First-principles data

PET-OMat-S+D3(BJ) (machine-learned potential) gives Hf$_2$S$_2$Se$_4$Zr in C2/m, no. 12 (under biaxial strain of -1% in the (001) plane) an E$_{strained}$ − E$_{unstrained}$ of 1.201 meV atom⁻¹ and a half-trace of the in-plane stress tensor (compression negative) of -0.827 GPa.
rVV10 predicts that Ga$_2$InSe$_2$Te in P3m1, no. 156 (under biaxial strain of +1.2% in the (0001) plane) has an E$_{strained}$ − E$_{unstrained}$ of 1.992 meV atom⁻¹ and a half-trace of the in-plane stress tensor (compression negative) of 0.892 GPa.
rVV10 gives TiS2 in P63mc (+2.4% biaxial strain in the (0001) plane) an E$_{strained}$ − E$_{unstrained}$ of 10.63 meV atom⁻¹ and a half-trace of the in-plane stress tensor (compression negative) of 3.501 GPa.
vdW-DF-cx gives Cl$_6$Rb$_2$Zr in R$\bar{3}$, no. 148 (under biaxial strain of +3.6% in the (11$\bar{2}$0) plane) (remark: doubtful) an E$_{strained}$ − E$_{unstrained}$ of 7.822 meV atom⁻¹ and a half-trace of the in-plane stress tensor (compression negative) of 1.173 GPa.
r2SCAN predicts that Al$_2$AsSb in P3m1, no. 156 (under biaxial strain of +0.5% in the (0001) plane) has an E$_{strained}$ − E$_{unstrained}$ of 0.582 meV atom⁻¹ and a half-trace of the in-plane stress tensor (compression negative) of 0.716 GPa.
vdW-DF-cx predicts that B$_2$NP in I$\bar{4}$2d, no. 122 ([100] axis strained by +2%, remaining dimensions unchanged) has an E$_{strained}$ − E$_{unstrained}$ of 5.136 meV atom⁻¹ and a longitudinal stress in uniaxial tension (+) or compression (−) of 9.385 GPa.
PET-OMat-S (machine-learned potential) gives InAlN2 in R3m (+1.6% biaxial strain in the (10-10) plane, other dimensions held) an E$_{strained}$ − E$_{unstrained}$ of 7.557 meV atom⁻¹ and a half-trace of the in-plane stress tensor (compression negative) of 5.539 GPa.
r2SCAN predicts that Al$_4$NSb$_3$ in I$\bar{4}$2m, no. 121 (+1.5% [110] uniaxial strain) has an E$_{strained}$ − E$_{unstrained}$ of 1.704 meV atom⁻¹ and a longitudinal stress in uniaxial tension (+) or compression (−) of 1.570 GPa.
WC gives Al$_3$InN$_4$ in P3m1, no. 156 (under biaxial strain of +0.8% in the (0001) plane) an E$_{strained}$ − E$_{unstrained}$ of 1.710 meV atom⁻¹ and a half-trace of the in-plane stress tensor (compression negative) of 2.873 GPa.
r2SCAN+D3(BJ) gives BrCl$_3$Sb$_4$Se$_4$ in P3m1, no. 156 (-2.4% [1$\bar{1}$00] uniaxial strain) an E$_{strained}$ − E$_{unstrained}$ of 2.388 meV atom⁻¹ and a longitudinal stress in uniaxial tension (+) or compression (−) of -1.063 GPa.
MACE-MPA-0+D3(BJ) (machine-learned potential) gives Cs2Bi2O5 in P1 (-2.25% uniaxial strain along [100]) an E$_{strained}$ − E$_{unstrained}$ of 2.131 meV atom⁻¹ and a longitudinal stress in uniaxial tension (+) or compression (−) of -1.333 GPa.
r2SCAN+D3(BJ)-ATM predicts that AlN$_3$Y$_2$ in Immm, no. 71 (under biaxial strain of +0.8% in the (010) plane) has an E$_{strained}$ − E$_{unstrained}$ of 2.004 meV atom⁻¹ and a half-trace of the in-plane stress tensor (compression negative) of 3.045 GPa.